## orthorhombic Ca7Ge3N2 (Cmmm, No. 65), (100) slab
r2SCAN results
surface energy γ: 0.6 J m⁻²